crystal  symmetry  case  theory  remark  average volume per atom [Å³ per atom]
RbPbI3  R-3c  -  r2SCAN+SOC  -  48.0
triclinic Ge₃PO₄F₃  P1, #1  -  SevenNet-l3i5+D3(BJ) (machine-learned potential)  doubtful  15.9
monoclinic YScSe₂O₆F₂  Pm, #6  (010) in-plane biaxial strain of -0.8%  r²SCAN  -  15.3
tetragonal AgSe  I4/m, #87  -  SevenNet-0 (machine-learned potential)  -  27.0